Calculated properties

[GGA-PBEsol] AlV2O4 (Fd-3m), started as Fd-3m: net magnetic moment μ = 0.2 μB per atom
[EAM (force field)] FeCoPdNi (Pmmm), uniaxially strained by -3% along [010]: volume per atom = 12 Å³ per atom
[GGA-PBE] ordered W0.5Mo0.5Se2, two-dimensional crystal, ε_biax = +4% in plane: ⟨d_NN⟩ = 2.570 Å, out-of-plane distance between the outermost atoms = 3.260 Å, shortest Mo–X distance (X in the first shell) = 2.573 Å, largest Mo–ligand distance in the first coordination shell = 2.582 Å
[GFN1-xTB (tight binding)] WS3 (P6/mmm), external pressure of 3 GPa: volume per atom = 27 Å³ per atom
[rVV10] In2BAl2N5 (R3m): electron effective mass = 0.16 mₑ
[DFT-LDA] CsHClF (Ima2) (remark: doubtful: it includes the strain energy of another functional's geometry): heat of formation = -2.0 eV/atom
[GGA-PBEsol] LiPdAl2 (Fm-3m) (remark: without LO-TO splitting): highest-frequency Γ mode without LO–TO splitting = 436 cm⁻¹
[rev-vdW-DF2] BaPd2Bi2 (P4/mmm) (remark: without LO-TO splitting): highest-frequency Γ mode without LO–TO splitting = 152 cm⁻¹
[PBE+D2] Ti4C3N (Pm-3m), uniaxially strained by -1.5% along [001]: volume per atom = 10 Å³ per atom
[PBE+D3(BJ)] TaW2MoSe8 (Pmm2): lattice parameter a = 3.318 Å, b lattice parameter = 12.66 Å, lattice parameter c = 5.752 Å, ρ_calc = 8.773 g cm⁻³, ⟨d_NN⟩ = 2.542 Å
[MACE-MPA-0 (machine-learned potential)] NbMoN2 (P-6m2), external pressure of 15 GPa: volume per atom = 10 Å³ per atom
[DFT-LDA] PtAgCuAl (Pmmm), [010] axis strained by +1%, remaining dimensions unchanged: density of states N(E) averaged over approximately E_F ± 0.2 eV = 0.370 states/eV per atom, avg. Fermi velocity v_F = 7.190 10⁵ m/s